When the W_Hf-S_O complex in baddeleyite-type HfO2 is calculated with HSE06 (remark: S_O–W_Hf(+6) may not be converged; the host may rearrange around S_O–W_Hf(+6); a level of S_O–W_Hf may be missing), the binding energy (positive if they attract) (S_O(+4) + W_Hf(+2) → S_O–W_Hf(+6)) is -1.33 eV.